r2SCAN meta-GGA run on TaPtCuZn (F-43m), substitutional nickel impurity at the platinum site, 1 of 8 replaced finished: lattice constant a = 6.140 Å, mean distance from the doped site to its 8 nearest neighbours = 2.576 Å, change in volume per atom = -1.256 %
r2SCAN meta-GGA run on Sr2CaTaO6 (P2_1/c) finished: lattice constant a = 5.809 Å, lattice constant b = 5.966 Å, lattice constant c = 10.10 Å
r2SCAN meta-GGA run on Sr2CaCu2 (P4/mbm) finished: lattice constant a = 8.117 Å, lattice constant c = 4.556 Å
r2SCAN meta-GGA run on Au3Ag9Sn4 (P3m1), Pd substituting for Ag (site 4 of 9), 2.78% Pd finished: lattice constant a = 3.068 Å, lattice constant c = 38.18 Å, mean distance from the doped site to its 12 nearest neighbours = 2.977 Å, change in volume per atom = -0.359 %
HSE06 hybrid DFT run on CoB2O4 (C2/c), substitutional antimony impurity at the cobalt site, x_Sb = 25% (remark: not the ground state) finished: lattice constant a = 9.745 Å, lattice constant b = 5.741 Å, lattice constant c = 4.434 Å, mean distance from the doped site to its 6 nearest neighbours = 2.284 Å, change in volume per atom = 6.338 %
r2SCAN meta-GGA run on In5Ga3N8 (Pm), substitutional phosphorus impurity at the nitrogen site (site 7 of 8), 1 of 16 replaced finished: lattice constant a = 5.973 Å, lattice constant b = 3.429 Å, lattice constant c = 11.26 Å, mean distance from the doped site to its 4 nearest neighbours = 2.335 Å, change in volume per atom = 3.646 %
GGA-PBEsol run on Sr4BiP2 (I-42d), Ba substituting for Sr, 1 in 16 finished: lattice constant a = 9.520 Å, lattice constant c = 9.411 Å, mean distance from the doped site to its 8 nearest neighbours = 3.398 Å, change in volume per atom = 0.962 %
r2SCAN meta-GGA run on Sr2Cu3Al6 (P-62m) finished: lattice constant a = 7.782 Å, lattice constant c = 4.178 Å, density = 4.000 g/cm³, mean distance to the nearest neighbour = 2.630 Å, shortest distance between two atoms = 2.446 Å
r2SCAN meta-GGA run on YAgSe2 (P2_12_12_1) finished: lattice constant a = 4.244 Å, lattice constant b = 6.822 Å, lattice constant c = 13.78 Å
GGA-PBEsol run on Ir3Co (C2/m), substitutional palladium impurity at the iridium site (next to 3 Co and 9 Ir), 1 of 27 replaced finished: lattice constant a = 4.638 Å, lattice constant b = 2.677 Å, lattice constant c = 8.701 Å, mean distance from the doped site to its 12 nearest neighbours = 2.684 Å, change in volume per atom = 0.105 %
HSE06 hybrid DFT run on Bi6MoO12 (R-3), Ge substituting for Bi, 1 in 18 finished: lattice constant a = 10.47 Å, lattice constant c = 9.463 Å, mean distance from the doped site to its 7 nearest neighbours = 2.447 Å, change in volume per atom = 0.737 %
HSE06 hybrid DFT run on CaAl2O4 (P2_1/m), substitutional phosphorus impurity at the aluminum site (site 1 of 2), 1 of 8 replaced finished: lattice constant a = 5.664 Å, lattice constant b = 3.848 Å, lattice constant c = 7.044 Å, mean distance from the doped site to its 6 nearest neighbours = 2.099 Å, change in volume per atom = 4.590 %
HSE06 hybrid DFT run on Lu2TaNbO8 (P2) finished: lattice constant a = 5.058 Å, lattice constant b = 5.428 Å, lattice constant c = 5.234 Å
r2SCAN meta-GGA run on CaMoO3 (Pnma), substitutional indium impurity at the molybdenum site, 1 of 8 replaced finished: lattice constant a = 5.612 Å, lattice constant b = 7.768 Å, lattice constant c = 5.435 Å, mean distance from the doped site to its 6 nearest neighbours = 2.122 Å, change in volume per atom = 0.955 %
GGA-PBEsol run on ScHfAu4, (010) film, about 9 Å thick ({100} on the underlying tetragonal axes) finished: lattice constant a = 7.040 Å, lattice constant b = 9.337 Å, mean distance to the nearest neighbour = 2.766 Å, height between the outermost atoms = 6.935 Å
r2SCAN meta-GGA run on PtS (P42/m), Na substituting for Pt (site 1 of 3), 1 in 16 finished: lattice constant a = 6.475 Å, lattice constant c = 6.635 Å, mean distance from the doped site to its 4 nearest neighbours = 2.541 Å, change in volume per atom = 0.993 %